When interstitial rhenium (Reᵢ) in Re₂Al in I4/mmm, tetragonal is calculated with LAK + defect scattering theory (remark: not checked against measurements; a host atom left its site as it relaxed; may not be converged with the cell's size), the Δρ_0,avg/c in the dilute limit is 44.2 μΩ cm per at.%.